First-principles data

Formula  Space group  Case  Theory  Distance from O to its nearest atom (at the core, charge +1) [Å]  Löwdin charge of O (at the core, charge +1) [e]  Distance of its best site from the core's centre (charge +1) [Å]  Excess Voronoi volume of its best site in the clean core (charge +1) [%]
AlAs  F-43m  O on As's site at the Al core of the 90° Shockley partial, Burgers vector 1/6⟨112⟩, line along ⟨110⟩, glide plane (111), core structure: glide set, with the double-period reconstruction, one defect per 16.1 Å of line  DFT (r2SCAN)  1.88  -0.81  1.0  1.4